DFT results

When Mg15Bi in P-6m2 is calculated with r²SCAN, the imaginary dielectric function ε2 (interband only) at 0.5 eV is 159, the imaginary dielectric function ε2 (interband only) at 0.75 eV is 111, the imaginary dielectric function ε2 (interband only) at 1 eV is 81, the imaginary dielectric function ε2 (interband only) at 1.25 eV is 47, the imaginary dielectric function ε2 (interband only) at 1.5 eV is 30 and the imaginary dielectric function ε2 (interband only) at 2 eV is 14.
When Mg₂Co₅B₄ in Fmmm is calculated with r²SCAN, the imaginary dielectric function ε2 (interband only) at 3 eV is 13 and the imaginary dielectric function ε2 (interband only) at 5 eV is 9.3.
When Y₃IrAg₂In₃ in P6̄2m is calculated with r²SCAN, the imaginary dielectric function ε2 (interband only) at 3 eV is 8.2 and the imaginary dielectric function ε2 (interband only) at 5 eV is 6.9.
When Ru₄PtGa₅ in P4/mmm is calculated with r²SCAN, the imaginary dielectric function ε2 (interband only) at 0.5 eV is 57, the imaginary dielectric function ε2 (interband only) at 0.75 eV is 28, the imaginary dielectric function ε2 (interband only) at 1 eV is 17, the imaginary dielectric function ε2 (interband only) at 1.25 eV is 8.6, the imaginary dielectric function ε2 (interband only) at 1.5 eV is 7.3 and the imaginary dielectric function ε2 (interband only) at 2 eV is 9.0.
We ran r²SCAN+rVV10 on Y₆MgTe₈ in Fm3̄m and found that its imaginary dielectric function ε2 (interband only) at 3 eV is 5.2 and its imaginary dielectric function ε2 (interband only) at 5 eV is 8.4.
We ran r²SCAN on Sc3Pt2 in R-3 and found that its imaginary dielectric function ε2 (interband only) at 3 eV is 8.8 and its imaginary dielectric function ε2 (interband only) at 5 eV is 8.8.
We ran r²SCAN on CaScPdPt in F-43m and found that its imaginary dielectric function ε2 (interband only) at 3 eV is 4.9 and its imaginary dielectric function ε2 (interband only) at 5 eV is 9.2.
We ran r²SCAN on Hf₃Ni₂Ru in P4/mmm and found that its imaginary dielectric function ε2 (interband only) at 3 eV is 13 and its imaginary dielectric function ε2 (interband only) at 5 eV is 14.
When Pd₃Pt₅ in P4/mmm is calculated with r²SCAN, the imaginary dielectric function ε2 (interband only) at 0.5 eV is 101, the imaginary dielectric function ε2 (interband only) at 0.75 eV is 66, the imaginary dielectric function ε2 (interband only) at 1 eV is 47, the imaginary dielectric function ε2 (interband only) at 1.25 eV is 38, the imaginary dielectric function ε2 (interband only) at 1.5 eV is 31 and the imaginary dielectric function ε2 (interband only) at 2 eV is 20.
We ran r²SCAN on HfZr₂Co in Pnma and found that its imaginary dielectric function ε2 (interband only) at 0.5 eV is 84, its imaginary dielectric function ε2 (interband only) at 0.75 eV is 61, its imaginary dielectric function ε2 (interband only) at 1 eV is 47, its imaginary dielectric function ε2 (interband only) at 1.25 eV is 38, its imaginary dielectric function ε2 (interband only) at 1.5 eV is 35 and its imaginary dielectric function ε2 (interband only) at 2 eV is 23.
When TaNb₂Sn in P4₂/mmc is calculated with r²SCAN, the imaginary dielectric function ε2 (interband only) at 3 eV is 20 and the imaginary dielectric function ε2 (interband only) at 5 eV is 10.
We ran r²SCAN on Hf7Zr3 in Immm and found that its imaginary dielectric function ε2 (interband only) at 0.5 eV is 74, its imaginary dielectric function ε2 (interband only) at 0.75 eV is 52, its imaginary dielectric function ε2 (interband only) at 1 eV is 32, its imaginary dielectric function ε2 (interband only) at 1.25 eV is 26, its imaginary dielectric function ε2 (interband only) at 1.5 eV is 26 and its imaginary dielectric function ε2 (interband only) at 2 eV is 21.
We ran r²SCAN on Mg3Ni4Al in P4/mmm and found that its imaginary dielectric function ε2 (interband only) at 0.5 eV is 78, its imaginary dielectric function ε2 (interband only) at 0.75 eV is 35, its imaginary dielectric function ε2 (interband only) at 1 eV is 24, its imaginary dielectric function ε2 (interband only) at 1.25 eV is 18, its imaginary dielectric function ε2 (interband only) at 1.5 eV is 14 and its imaginary dielectric function ε2 (interband only) at 2 eV is 11.
We ran r²SCAN on Y2In3Sn3 in Pmmm and found that its imaginary dielectric function ε2 (interband only) at 0.5 eV is 96, its imaginary dielectric function ε2 (interband only) at 0.75 eV is 57, its imaginary dielectric function ε2 (interband only) at 1 eV is 45, its imaginary dielectric function ε2 (interband only) at 1.25 eV is 32, its imaginary dielectric function ε2 (interband only) at 1.5 eV is 28 and its imaginary dielectric function ε2 (interband only) at 2 eV is 23.
We ran r²SCAN+rVV10 on Sr₃La₃ScTe₈ in R3̄m and found that its imaginary dielectric function ε2 (interband only) at 3 eV is 4.8 and its imaginary dielectric function ε2 (interband only) at 5 eV is 6.8.
We ran r²SCAN on Mg₈PdBi₂ in C2/m and found that its imaginary dielectric function ε2 (interband only) at 3 eV is 12 and its imaginary dielectric function ε2 (interband only) at 5 eV is 3.5.
When BaRhIrGe2 in I-4m2 is calculated with r²SCAN, the imaginary dielectric function ε2 (interband only) at 0.5 eV is 23, the imaginary dielectric function ε2 (interband only) at 0.75 eV is 21, the imaginary dielectric function ε2 (interband only) at 1 eV is 19, the imaginary dielectric function ε2 (interband only) at 1.25 eV is 18, the imaginary dielectric function ε2 (interband only) at 1.5 eV is 21 and the imaginary dielectric function ε2 (interband only) at 2 eV is 13.
We ran r²SCAN on Zr2MnPd in P4/mmm and found that its imaginary dielectric function ε2 (interband only) at 3 eV is 10 and its imaginary dielectric function ε2 (interband only) at 5 eV is 9.5.
When TaV₈W₃ in P3m1 is calculated with r²SCAN, the imaginary dielectric function ε2 (interband only) at 3 eV is 21 and the imaginary dielectric function ε2 (interband only) at 5 eV is 20.
When Ti4Ta2C5 in C2/m is calculated with r²SCAN, the imaginary dielectric function ε2 (interband only) at 3 eV is 13 and the imaginary dielectric function ε2 (interband only) at 5 eV is 10.
When Pt₃AgB in R3̄m is calculated with r²SCAN, the imaginary dielectric function ε2 (interband only) at 3 eV is 11 and the imaginary dielectric function ε2 (interband only) at 5 eV is 6.2.
When WBe12 in I4/mmm is calculated with r²SCAN, the imaginary dielectric function ε2 (interband only) at 3 eV is 15 and the imaginary dielectric function ε2 (interband only) at 5 eV is 12.
We ran r²SCAN on Sr3LaAl8 in R3m and found that its imaginary dielectric function ε2 (interband only) at 0.5 eV is 103, its imaginary dielectric function ε2 (interband only) at 0.75 eV is 56, its imaginary dielectric function ε2 (interband only) at 1 eV is 28, its imaginary dielectric function ε2 (interband only) at 1.25 eV is 27, its imaginary dielectric function ε2 (interband only) at 1.5 eV is 27 and its imaginary dielectric function ε2 (interband only) at 2 eV is 19.
We ran r²SCAN on SrMg2Zn2Ge2 in R-3m and found that its imaginary dielectric function ε2 (interband only) at 0.5 eV is 0.66, its imaginary dielectric function ε2 (interband only) at 0.75 eV is 14, its imaginary dielectric function ε2 (interband only) at 1 eV is 23, its imaginary dielectric function ε2 (interband only) at 1.25 eV is 23, its imaginary dielectric function ε2 (interband only) at 1.5 eV is 24 and its imaginary dielectric function ε2 (interband only) at 2 eV is 25.